DFT results

a wurtzite-structured GaN(0001) thin film with boron-terminated TiB2(0001) top and bottom electrodes shorted together (8 cation planes thick, AlB2-type TiB2 strained to fit the film, abrupt single-domain model) was studied in PBEsol on r²SCAN+rVV10 geometries (remark: the same calculation in r2SCAN+rVV10 missed its lab check; the electrode is strained by up to 5.2%; carriers spilled into the film in r2SCAN+rVV10, so barriers and fields reflect a pinned band edge, not the interface; includes any change in the interface's bonding), where its switching-induced shift of the electron injection barrier (P away from minus toward the electrode) equals -1.33 eV. the short-circuited Ir/o-Hf0.5Zr0.5O2/Ir heterostructure (polar Pca2_1 phase, all layers (111)-oriented) (6 cation planes thick, ordered alloy, fcc Ir strained to fit the film, abrupt single-domain model, polarization counted from cubic fluorite) was studied in PBEsol on r²SCAN+rVV10 geometries (remark: the same calculation in r2SCAN+rVV10 missed its lab check; includes any change in the interface's bonding), where its switching-induced shift of the electron injection barrier (P away from minus toward the electrode) equals -0.13 eV.